Computed values

| formula | symmetry | case | functional | remark | result | observed |
|---|---|---|---|---|---|---|
| Mg8O7N | P4/mmm | far pair | DFT (PBEsol) | - | net spin magnetization integrated over the cell 2 Bohr magnetons; maximum site-projected spin moment 0.467 Bohr magnetons; pair interaction energy (negative = attractive) -0.299 eV | - |
| B1 InN(001) slab | - | film thickness 18.6 Å | DFT-LDA | doubtful | work function 4.6 eV | - |
| RbAsF6 | R-3 | (11-20) surface, 7.8 Å film | DFT (PBE) | - | electron affinity 4.3 eV | - |
| Co₃Si | P6₃/mmc | - | AM05 | - | DOS near EF (about ±0.4 eV) 1.353 states/eV per atom | - |
| Tl₃Ag | Fm3̄m | - | MACE-MPA-0 (machine-learned potential) | - | volume 28 Å³/atom | - |
| ZrNb₃C₄(112̄0) slab | R3̄m | film thickness 6.4 Å | DFT (r2SCAN) | - | DOS near EF (about ±0.2 eV) 0.405 states/eV per atom | - |
| GdCo3Ni2 | P6/mmm | - | DFT (r2SCAN) | - | DOS near EF (about ±0.4 eV) 1.008 states/eV per atom; spin polarization near the Fermi level -70.14 %; maximum site-projected spin moment 6.641 Bohr magnetons | - |
| InGaTe₂(112̄0) slab | R3̄m | film thickness 4.2 Å | DFT (PBE) | - | calculated lowest direct bandgap 0.448 eV | - |
| CdCl₂ | P4̄m2 | In-on-Cd substitution, sublattice concentration 1/8 | PET-OMat-S+D3(BJ) (machine-learned potential) | doubtful: it relaxed to a cell whose proportions differ from the given one's by over 8% | substitution energy 0.9 eV | - |
| Al₂AsSb | P3m1 | neutral native As interstitial, 48-atom cell, μi = μi(pure element) | DFT-LDA | doubtful: it includes the strain energy of another functional's geometry | E_f 2.4 eV | - |
| Mg₃BrCl₅ | - | nanosheet | DFT (PBEsol) | - | electron affinity 2.2 eV | - |
| Al₂PAs(112̄0) slab | P3m1 | film thickness 3.9 Å | HSE06@PBE | - | calculated lowest direct bandgap 3.006 eV | - |
| InAl₂Sb₃(112̄0) slab | P3m1 | film thickness 6.7 Å | AM05 | doubtful: it includes the strain energy of another functional's geometry | surface formation energy 0.5 J/m^2 | - |
| Si2CGe | P3m1 | neutral Si-on-Ge antisite (site 1 of 2), 32-atom cell, from the pure elements | MS2 | doubtful: it includes the strain energy of another functional's geometry | E_f -0.4 eV | - |
| AgCuAl | Imm2 | neutral Cu vacancy, 27-atom cell, from the pure elements | DFT (PBEsol) | - | E_f 0.4 eV | - |
| W4Mo | Fmmm | (010) surface, 8.9 Å film | DFT (PBEsol) | - | mean nearest-neighbour distance 2.664 Å; height difference between the highest and lowest nuclei in the film 6.547 Å; minimum interatomic distance 2.654 Å | - |
| FeAsS(010) slab | P2₁/c | film thickness 14.0 Å | DFT (PBEsol) | doubtful | mean nearest-neighbour distance 2.200 Å; height difference between the highest and lowest nuclei in the film 12.74 Å; minimum interatomic distance 2.076 Å | - |
| In₂GaAl₂As₅ | Cm | neutral As-on-Al antisite defect (site 1 of 2), calculated in a cell of 30 atoms | RPBE | - | net spin magnetization integrated over the cell 0.000 Bohr magnetons; maximum site-projected spin moment 0.000 Bohr magnetons | - |
| In₂NAs | P4̄m2 | Ge-on-As substitution, sublattice concentration 1/8 | DFT (PBEsol) | - | lattice parameter a 3.853 Å; cell parameter along the c axis 5.683 Å; average bond length at the dopant site (4 nearest neighbors) 2.594 Å; per-atom volume change ΔV/V0 0.089 % | - |
| BaSrZr₂O₆(100) slab | I4̄2m | film thickness 5.9 Å | DFT (PBE) | - | electron affinity 1.4 eV | - |
| chalcopyrite CuGaSe2 | I-42d | (110) surface, 4.0 Å film | DFT (PBE) | - | IP 5.6 eV | - |
| rutile HfO₂(001) slab | P4₂/mnm | film thickness 8.1 Å | MACE-MPA-0 (machine-learned potential) | - | surface formation energy 2.0 J/m^2 | - |
| L10 NiFe | P4/mmm | - | WC | - | DOS near EF (about ±0.2 eV) 0.633 states/eV per atom; mean magnitude of the group velocity on the Fermi surface 4.585 10⁵ m/s; spin polarization near the Fermi level -27.00 %; maximum site-projected spin moment 2.549 Bohr magnetons | Fe0.5Ni0.5 (alloy, Fm-3m): ordered moment = 2.54 μB (single crystal, for Fe, 300 K, disordered, neutron scattering) |
| Cs₄PdNiSb₄(010) slab | C2/m | film thickness 15.1 Å | DFT (PBEsol) | doubtful: the cells may differ in a second way, such as a distortion that only some of them made, so their differences needn't come from the stated change | surface formation energy 0.2 J/m^2 | - |
| SrIn2 | P63/mmc | (10-11) surface, 7.6 Å film | DFT (PBEsol) | - | mean nearest-neighbour distance 3.093 Å; height difference between the highest and lowest nuclei in the film 6.113 Å; minimum interatomic distance 2.927 Å | - |
| RbNiCl3 | P63/mmc | neutral Cl vacancy, 30-atom cell | DFT (PBEsol) | not the ground state | calculated E_gap (HOMO-LUMO) 0.256 eV | - |
| BaNiS₂(001) slab | P4/nmm | film thickness 8.8 Å | vdW-DF-cx | doubtful: it includes the strain energy of another functional's geometry | surface formation energy 0.4 J/m^2 | - |
| Ta | Im-3m | (111) surface, 9.6 Å film | DFT (PBE) | - | DOS near EF (about ±0.2 eV) 1.241 states/eV per atom | - |
| zinc-blende GaP | F-43m | - | GFN1-xTB (tight binding) | - | G_VRH 37.02 GPa; aggregate Young's modulus Y (VRH) 94.26 GPa; c11 104.3 GPa; c12 51.71 GPa; c44 46.52 GPa; Poisson's ratio (Voigt–Reuss–Hill average) 0.273 | shear modulus = 56.5 GPa, Young's modulus = 142.9 GPa (zincblende, isotropic polycrystal average), C11 = 140.5 GPa (cubic), C12 = 62 GPa (zincblende, 300 K), C44 = 70.47 GPa (single crystal, 300 K), Poisson's ratio = 0.31 (single crystal) |
| ScAlN₂ | - | (112̄0)-oriented film, approximately 9 Å thick, {110} in cubic notation, with indium replacing the outermost aluminum | DFT (PBE) | - | mean nearest-neighbour distance 2.094 Å; thickness excluding van der Waals radii 7.911 Å; distance from a substituent to the closest unsubstituted atom of the slab 2.200 Å | - |
| SnSiO₄(010) slab | Cmmm | film thickness 16.3 Å | DFT (PBEsol) | - | IP 7.2 eV | - |
| NiSi2 | Fm-3m | (110) surface, 15.2 Å film | revPBE | - | DOS near EF (about ±0.2 eV) 0.274 states/eV per atom | - |